First-principles data

trigonal CsK₅P₂ in No. 156, in the RbK₅P₂ lattice
functional: r²SCAN
shear modulus (Hill average): 6.74 GPa
Young's modulus (Hill average): 17.88 GPa
elastic constant C11: 27.54 GPa
elastic constant C12: 15.20 GPa
elastic constant C13: 7.62 GPa

monoclinic Sr₄SbPBr₂ in No. 11
functional: PET-OMat-S (machine-learned potential)
shear modulus (Hill average): 12.31 GPa
Young's modulus (Hill average): 31.22 GPa
Poisson's ratio (Hill average): 0.268
longitudinal speed of sound in a polycrystal: 3.166 km/s
transverse speed of sound in a polycrystal: 1.783 km/s
elastic Debye temperature: 179.6 K

HfZrAl2N4 in R3m
functional: PET-OMat-S (machine-learned potential)
shear modulus (Hill average): 142.2 GPa
Young's modulus (Hill average): 354.7 GPa
elastic constant C11: 422.2 GPa
elastic constant C12: 165.7 GPa
elastic constant C13: 109.0 GPa
elastic constant C33: 490.4 GPa

tetragonal RbLiZnS₂ in No. 119
functional: GGA-PBEsol
shear modulus (Hill average): 21.21 GPa
Young's modulus (Hill average): 52.52 GPa
elastic constant C11: 81.74 GPa
elastic constant C12: 11.01 GPa
elastic constant C13: 17.02 GPa

hexagonal HfZr₅N₆ in No. 189
functional: SevenNet-0 (machine-learned potential)
shear modulus (Hill average): 66.40 GPa
Young's modulus (Hill average): 178.8 GPa
elastic constant C11: 274.0 GPa
elastic constant C12: 154.0 GPa
elastic constant C13: 129.2 GPa
elastic constant C33: 391.1 GPa

hexagonal CrP₂ in No. 194
functional: GGA-PBEsol
shear modulus (Hill average): 74.68 GPa
Young's modulus (Hill average): 192.5 GPa
elastic constant C11: 185.6 GPa
elastic constant C12: 106.1 GPa
elastic constant C13: 98.76 GPa

tetragonal Au₃Mg₄ in No. 139
functional: PET-OMat-S (machine-learned potential)
shear modulus (Hill average): 23.33 GPa
Young's modulus (Hill average): 62.40 GPa
Poisson's ratio (Hill average): 0.337
longitudinal speed of sound in a polycrystal: 3.290 km/s
transverse speed of sound in a polycrystal: 1.631 km/s
elastic Debye temperature: 205.7 K

Ba2CaS3 in P-3m1
functional: r²SCAN
shear modulus (Hill average): 28.75 GPa
Young's modulus (Hill average): 72.10 GPa
elastic constant C11: 81.74 GPa
elastic constant C12: 28.26 GPa
elastic constant C13: 34.28 GPa

tetragonal V₆WFe in No. 123
functional: SevenNet-l3i5 (machine-learned potential)
shear modulus (Hill average): 38.85 GPa
Young's modulus (Hill average): 109.2 GPa
elastic constant C11: 243.9 GPa
elastic constant C12: 166.6 GPa
elastic constant C13: 160.0 GPa
elastic constant C33: 269.0 GPa

rhombohedral Ti₂IrCo in No. 166
functional: MACE-MPA-0 (machine-learned potential)
shear modulus (Hill average): 34.89 GPa
Young's modulus (Hill average): 98.50 GPa
Poisson's ratio (Hill average): 0.412
longitudinal speed of sound in a polycrystal: 4.816 km/s
transverse speed of sound in a polycrystal: 1.867 km/s
elastic Debye temperature: 259.1 K

CaCdZn2O4 in P3m1
functional: MACE-MPA-0 (machine-learned potential)
shear modulus (Hill average): 20.16 GPa
Young's modulus (Hill average): 56.58 GPa
elastic constant C11: 132.4 GPa
elastic constant C12: 78.97 GPa
elastic constant C13: 79.39 GPa
elastic constant C33: 136.6 GPa

orthorhombic PdAu₄ in No. 71
functional: EAM (force field)
shear modulus (Hill average): 31.78 GPa
Young's modulus (Hill average): 89.81 GPa
Poisson's ratio (Hill average): 0.413
longitudinal speed of sound in a polycrystal: 3.452 km/s
transverse speed of sound in a polycrystal: 1.330 km/s
elastic Debye temperature: 176.3 K

tetragonal Sc₄Ge₂N in No. 139
functional: PET-OMat-S (machine-learned potential)
shear modulus (Hill average): 57.28 GPa
Young's modulus (Hill average): 143.0 GPa
elastic constant C11: 204.0 GPa
elastic constant C12: 33.25 GPa
elastic constant C13: 49.29 GPa
elastic constant C33: 180.1 GPa

FeCo4Pd in P3m1
functional: PET-OMat-S (machine-learned potential)
shear modulus (Hill average): 80.07 GPa
Young's modulus (Hill average): 201.0 GPa
elastic constant C11: 261.1 GPa
elastic constant C12: 96.17 GPa
elastic constant C13: 60.84 GPa
elastic constant C33: 274.9 GPa

Ta4CO2N in P4/mmm
functional: MACE-MPA-0 (machine-learned potential)
remark: doubtful: it relaxed to a cell whose proportions differ from the given one's by over 8%
shear modulus (Hill average): 92.96 GPa
Young's modulus (Hill average): 256.1 GPa
elastic constant C11: 489.5 GPa
elastic constant C12: 333.9 GPa
elastic constant C13: 236.2 GPa
elastic constant C33: 537.5 GPa

Ga2Al2As3Sb in P3m1
functional: PET-OMat-S (machine-learned potential)
shear modulus (Hill average): 33.81 GPa
Young's modulus (Hill average): 84.44 GPa
elastic constant C11: 103.1 GPa
elastic constant C12: 35.39 GPa
elastic constant C13: 26.55 GPa
elastic constant C33: 121.4 GPa

trigonal TaWAl₁₀ in No. 149
functional: EAM (force field)
shear modulus (Hill average): 18.96 GPa
Young's modulus (Hill average): 52.15 GPa
elastic constant C11: 109.6 GPa
elastic constant C12: 70.91 GPa
elastic constant C13: 41.20 GPa
elastic constant C33: 106.4 GPa

trigonal TiW₃C₂N₂ in No. 156
functional: PET-OMat-S (machine-learned potential)
shear modulus (Hill average): 204.9 GPa
Young's modulus (Hill average): 508.5 GPa
elastic constant C11: 585.0 GPa
elastic constant C12: 194.1 GPa
elastic constant C13: 171.1 GPa
elastic constant C33: 708.5 GPa

Mg2GdPd in I4/mmm
functional: MACE-MPA-0 (machine-learned potential)
remark: doubtful
shear modulus (Hill average): 14.14 GPa
Young's modulus (Hill average): 39.51 GPa
highest zone-centre vibration of the computed cell: 250.2 cm⁻¹
Poisson's ratio (Hill average): 0.397
longitudinal speed of sound in a polycrystal: 3.690 km/s
transverse speed of sound in a polycrystal: 1.528 km/s

Pb2Cd2S3Se in P4/mmm
functional: MACE-MPA-0 (machine-learned potential)
shear modulus (Hill average): 24.38 GPa
Young's modulus (Hill average): 63.17 GPa
elastic constant C11: 97.13 GPa
elastic constant C12: 23.29 GPa
elastic constant C13: 30.54 GPa
elastic constant C33: 101.6 GPa

orthorhombic Ti₆Co₅Ni in No. 71
functional: MACE-MPA-0 (machine-learned potential)
shear modulus (Hill average): 36.83 GPa
Young's modulus (Hill average): 102.6 GPa
Poisson's ratio (Hill average): 0.393
longitudinal speed of sound in a polycrystal: 5.603 km/s
transverse speed of sound in a polycrystal: 2.355 km/s
elastic Debye temperature: 334.3 K

tetragonal Rh₈Co in No. 139
functional: PET-OMat-S (machine-learned potential)
shear modulus (Hill average): 134.3 GPa
Young's modulus (Hill average): 335.9 GPa
elastic constant C11: 428.0 GPa
elastic constant C12: 85.23 GPa
elastic constant C13: 160.2 GPa
elastic constant C33: 351.0 GPa

monoclinic BaHfAs₂O₈ in No. 12
functional: MACE-MPA-0 (machine-learned potential)
shear modulus (Hill average): 32.56 GPa
Young's modulus (Hill average): 80.88 GPa
Poisson's ratio (Hill average): 0.242
longitudinal speed of sound in a polycrystal: 4.413 km/s
transverse speed of sound in a polycrystal: 2.574 km/s
elastic Debye temperature: 332.4 K

orthorhombic Ti₂Nb₂FeAl₇ in No. 44
functional: PET-OMat-S (machine-learned potential)
shear modulus (Hill average): 67.40 GPa
Young's modulus (Hill average): 170.3 GPa
Poisson's ratio (Hill average): 0.263
longitudinal speed of sound in a polycrystal: 6.721 km/s
transverse speed of sound in a polycrystal: 3.810 km/s
elastic Debye temperature: 503.9 K

rhombohedral SnS₂ in No. 166
functional: LDA
shear modulus (Hill average): 25.08 GPa
Young's modulus (Hill average): 62.19 GPa
elastic constant C11: 130.3 GPa
elastic constant C12: 33.84 GPa
elastic constant C13: 20.23 GPa

monoclinic Ti₄Se₃S in No. 5
functional: r²SCAN
shear modulus (Hill average): 89.73 GPa
Young's modulus (Hill average): 218.7 GPa
Poisson's ratio (Hill average): 0.218
longitudinal speed of sound in a polycrystal: 6.562 km/s
transverse speed of sound in a polycrystal: 3.939 km/s
elastic Debye temperature: 509.3 K

tetragonal Y₄Ag₃Hg in No. 123
functional: PET-MAD-S 1.6 (machine-learned potential)
shear modulus (Hill average): 28.06 GPa
Young's modulus (Hill average): 73.60 GPa
elastic constant C11: 93.11 GPa
elastic constant C12: 50.54 GPa
elastic constant C13: 51.28 GPa
elastic constant C33: 93.21 GPa

tetragonal EuCo₄P₃ in No. 123, in the EuCu₄P₃ lattice
functional: SevenNet-0 (machine-learned potential)
shear modulus (Hill average): 19.57 GPa
Young's modulus (Hill average): 48.20 GPa
elastic constant C11: 180.8 GPa
elastic constant C12: 27.41 GPa
elastic constant C13: 20.67 GPa
elastic constant C33: 6.50 GPa

CoPt2Al5 in I4/mmm
functional: MACE-MPA-0 (machine-learned potential)
shear modulus (Hill average): 58.99 GPa
Young's modulus (Hill average): 156.0 GPa
elastic constant C11: 230.6 GPa
elastic constant C12: 119.7 GPa
elastic constant C13: 117.3 GPa
elastic constant C33: 166.7 GPa

rhombohedral ScAl₃N₄ in No. 160
functional: r²SCAN
shear modulus (Hill average): 62.03 GPa
Young's modulus (Hill average): 167.7 GPa
elastic constant C11: 343.1 GPa
elastic constant C12: 121.1 GPa
elastic constant C13: 87.78 GPa

orthorhombic TaCoPtAl₅ in No. 25, in the TaCoNiAl₅ lattice
functional: MACE-MPA-0 (machine-learned potential)
shear modulus (Hill average): 75.14 GPa
Young's modulus (Hill average): 199.9 GPa
Poisson's ratio (Hill average): 0.331
longitudinal speed of sound in a polycrystal: 5.915 km/s
transverse speed of sound in a polycrystal: 2.976 km/s
elastic Debye temperature: 412.8 K

hexagonal Pt₅Au in No. 189, in the Pt₅Cu lattice
functional: EAM (force field)
shear modulus (Hill average): 70.06 GPa
Young's modulus (Hill average): 196.1 GPa
elastic constant C11: 473.3 GPa
elastic constant C12: 309.7 GPa
elastic constant C13: 250.4 GPa
elastic constant C33: 397.7 GPa